Formula	System	Theory	Remark	Number of contacts per unit area between film N and electrode Ta atoms [per nm²]	Minimum d(N–Ta) across the interface (film N, electrode Ta) [Å]	Average N(film)–Ta(electrode) bond length [Å]	Number of contacts per unit area between film Al and electrode Ta atoms [per nm²]	Minimum d(Al–Ta) across the interface (film Al, electrode Ta) [Å]	Average Al(film)–Ta(electrode) bond length [Å]
shorted MIM capacitor with a wurtzite Al0.86Sc0.14N(0001) dielectric and Ta(111) electrodes	8 cation planes thick, ordered alloy with zigzag chains of the rarer cation, bcc Ta strained to fit the film, abrupt single-domain model, at the interface that the polarization points away from	r2SCAN+rVV10	not checked against measurements; an electrode reconstructed	9.9	2.02	2.08	19.7	2.92	3.16